DFT (r2SCAN) gives PtAlNbO₆ (No. 2) a formation energy per atom of -2.24 eV atom⁻¹.